{"formula": "rutile TiO2 with 2 Sc for Ti and 1 Mo for Ti in 8 formula units", "case": "lowest arrangement found, stress-free, space group Imm2", "xc": "r2SCAN+rVV10", "remark": "not checked against measurements", "oxygen character of the valence-band-edge states": 0.99, "Mo contribution to the conduction band minimum": 0.41, "Ti contribution to the conduction band minimum": 0.40, "O contribution to the conduction band minimum": 0.17}
{"formula": "a (111) superlattice of perovskite SrTiO3 and CaTiO3", "case": "1 and 1 cation planes in turn, stress-free, space group Pmn21", "xc": "r2SCAN+rVV10", "remark": "not checked against measurements", "oxygen character of the valence-band-edge states": 0.96, "Ti contribution to the conduction band minimum": 0.95}
{"formula": "Zr-substituted perovskite SrTiO3 (1 Zr on Ti sites per 4 formula units)", "case": "(110)-oriented film under 0% biaxial strain, space group P1", "xc": "r2SCAN+rVV10", "remark": "not checked against measurements; for one orientation of the dopants", "oxygen character of the valence-band-edge states": 0.97, "Ti contribution to the conduction band minimum": 0.91, "O contribution to the conduction band minimum": 0.07}
{"formula": "Ba-substituted perovskite SrTiO3 (3 Ba on Sr sites per 4 formula units)", "case": "lowest arrangement found, (110) film at 0% biaxial strain, space group Pm", "xc": "r2SCAN+rVV10", "remark": "not checked against measurements; for one orientation of the dopants", "oxygen character of the valence-band-edge states": 0.99, "Ti contribution to the conduction band minimum": 0.90, "O contribution to the conduction band minimum": 0.08}
{"formula": "anatase TiO2 co-doped with 1 Y substituting for Ti and 1 interstitial Li per 8 formula units", "case": "lowest in energy of the arrangements tried, cell shape and volume relaxed, space group P1", "xc": "r2SCAN+rVV10", "remark": "not checked against measurements; functionals give different space groups", "oxygen character of the valence-band-edge states": 0.94, "titanium character of the valence-band-edge states": 0.06, "Ti contribution to the conduction band minimum": 0.97}
{"formula": "cell of 16 MgO formula units in the NaCl structure with 1 Ca substituting for Mg", "case": "stress-free, space group Im-3m", "xc": "r2SCAN+rVV10", "remark": "not checked against measurements", "oxygen character of the valence-band-edge states": 0.98, "O contribution to the conduction band minimum": 0.48, "Mg contribution to the conduction band minimum": 0.47, "Ca contribution to the conduction band minimum": 0.05}
{"formula": "B1-MgO/B1-CaO (111) superlattice", "case": "1 + 1 cation planes per period, cell relaxed to zero stress, R-3m", "xc": "r2SCAN+rVV10", "remark": "not checked against measurements", "oxygen character of the valence-band-edge states": 0.98, "Ca contribution to the conduction band minimum": 0.90, "O contribution to the conduction band minimum": 0.08}
{"formula": "a (001) superlattice of rutile TiO2 and SiO2", "case": "5 and 1 cation planes in turn, stress-free, space group C2/m", "xc": "r2SCAN+rVV10", "remark": "not checked against measurements", "oxygen character of the valence-band-edge states": 0.97, "Ti contribution to the conduction band minimum": 0.91, "O contribution to the conduction band minimum": 0.08}
{"formula": "rutile modification of TiO2", "case": "(110) film clamped to the lattice of RuO2, space group Cmm2", "xc": "r2SCAN+rVV10", "remark": "not checked against measurements", "oxygen character of the valence-band-edge states": 1, "Ti contribution to the conduction band minimum": 0.95, "O contribution to the conduction band minimum": 0.05}
{"formula": "perovskite-structured KTaO3", "case": "epitaxial (001) film, -1% in-plane biaxial strain, P4mm symmetry", "xc": "r2SCAN+rVV10", "remark": "not checked against measurements", "oxygen character of the valence-band-edge states": 1, "Ta contribution to the conduction band minimum": 0.94}
{"formula": "rutile modification of TiO2", "case": "(100) film at +0.5% biaxial strain, space group Pnnm", "xc": "r2SCAN+rVV10", "remark": "not checked against measurements", "oxygen character of the valence-band-edge states": 0.97, "Ti contribution to the conduction band minimum": 0.96}
{"formula": "rutile TiO2 with 1 Mg_Ti and 1 V_O per 8-f.u. cell", "case": "epitaxial (001) film at a biaxial strain of 0%, most stable of the arrangements tested, Cm phase", "xc": "r2SCAN+rVV10", "remark": "not checked against measurements", "oxygen character of the valence-band-edge states": 0.97, "Ti contribution to the conduction band minimum": 0.94, "O contribution to the conduction band minimum": 0.06}
{"formula": "rutile-phase TiO2 containing 1 Al and 1 V in place of Ti atoms per 16 formula units", "case": "energetically most favorable arrangement found, stress-free monoclinic cell (Cm)", "xc": "r2SCAN+rVV10", "remark": "not checked against measurements", "oxygen character of the valence-band-edge states": 0.98, "V contribution to the conduction band minimum": 0.67, "Ti contribution to the conduction band minimum": 0.18, "O contribution to the conduction band minimum": 0.15}
{"formula": "perovskite SrTiO3 with 1 Ba for Sr in 4 formula units", "case": "(001) film at 0% biaxial strain, space group Pm", "xc": "r2SCAN+rVV10", "remark": "not checked against measurements; for one orientation of the dopants", "oxygen character of the valence-band-edge states": 0.99, "Ti contribution to the conduction band minimum": 0.92, "O contribution to the conduction band minimum": 0.05}
{"formula": "Zr-substituted perovskite CaTiO3 (3 Zr on Ti sites per 8 formula units)", "case": "single quasirandom supercell with P1 symmetry at zero stress", "xc": "r2SCAN+rVV10", "remark": "not checked against measurements", "oxygen character of the valence-band-edge states": 0.96, "Ti contribution to the conduction band minimum": 0.92, "O contribution to the conduction band minimum": 0.06}
{"formula": "anatase TiO2 with 1 Pb for Ti and 2 Ta for Ti in 8 formula units", "case": "lowest arrangement found, stress-free, space group P2", "xc": "r2SCAN+rVV10", "remark": "not checked against measurements", "oxygen character of the valence-band-edge states": 0.75, "lead character of the valence-band-edge states": 0.21, "Ti contribution to the conduction band minimum": 0.93}